DFT results

- amorphous InGaO_x (In/Ga = 1/5), O atom (bonded to 1 In and 2 Ga at 1.79 to 2.16 Å), pristine structure from quench run 4: r2SCAN meta-GGA (remark: such values missed their lab check; a learned potential made the glass) quadrupole coupling C_Q of ¹⁷O 5.11 MHz, field-gradient asymmetry η 0.71
- amorphous GaZnO_x (Ga/Zn = 1/5), O atom (bonded to 4 Zn at 1.90 to 1.97 Å), pristine structure from quench run 5: r2SCAN meta-GGA (remark: such values missed their lab check; a learned potential made the glass) quadrupole coupling C_Q of ¹⁷O -1.59 MHz, field-gradient asymmetry η 0.84
- amorphous GaZnO_x (Ga/Zn = 2/1), O atom (bonded to 3 Ga and 1 Zn; 2.94 Å from the defect) at interstitial H (charge +1; as a hydroxyl; nearest metals Zn at 2.4 Å, Ga at 2.4 Å, Ga at 2.5 Å, Zn at 2.6 Å and Ga at 2.7 Å): LAK on r2SCAN geometries (remark: such values missed their lab check; a learned potential made the glass) quadrupole coupling C_Q of ¹⁷O 3.87 MHz
- amorphous InGaO_x (In/Ga = 2/1), O atom (bonded to 3 In and 1 Ga at 1.91 to 2.46 Å), pristine structure from quench run 4: r2SCAN meta-GGA (remark: such values missed their lab check; a learned potential made the glass; the sign means little, as η is near 1) quadrupole coupling C_Q of ¹⁷O -2.27 MHz, field-gradient asymmetry η 0.95